Compound  Symmetry  Case  Theory  Remark  Result
bare RuAl(110)  -  C atom (bonded to 3 H and N) of intact adsorbed MeNH2, coverage 1.00 per nm²  RPBE ΔSCF on r2SCAN+rVV10 geometries  not checked against measurements  core-level C 1s binding-energy shift (relative to C bonded to 3 H and N in gaseous MeNH2, after adding the adsorbate-free surface's work function) -1.01 eV
tin–antimony neutral-atom pair in isolation  -  lowest electronic state found, relative to the separate atoms  scalar-relativistic CCSD(T)  not checked against measurements  interaction energy (0.9 Å apart) 469.4 eV; interaction energy (1 Å apart) 297.5 eV; interaction energy (1.1 Å apart) 188.7 eV; interaction energy (1.2 Å apart) 120.8 eV; interaction energy (1.3 Å apart) 78.25 eV; interaction energy (1.4 Å apart) 51.11 eV
alpha-quartz SiO2  P3221  interstitial H next to interstitial H, charge -1, spin 1/2, about C2 symmetry, nucleus: O with 2 Si at 1.58 to 1.69 Å, 2.61 Å from the atom with the most spin, mean of 2 alike  r2SCAN on HSE06 geometries  this charge is never the stable one; in a test radical the isotropic part was over 25% off the all-electron value  isotropic ¹⁷O hyperfine coupling a -6.97 MHz; axial ¹⁷O hyperfine coupling b (A∥ = a + 2b) -3.87 MHz
gaseous Rh(O)H  -  name: hydridooxorhodium  ωB97M-V//ωB97X-D3(BJ)  not checked against measurements; a ground state's spin is unsure  adiabatic electron affinity 1.75 eV; anion vertical detachment energy 1.82 eV